BaCaSe2 (R3m)
functional: r2SCAN+rVV10
minimum calcium–selenium bond distance d<sub>min</sub>: 2.99 Å
minimum barium–selenium bond distance d<sub>min</sub>: 3.24 Å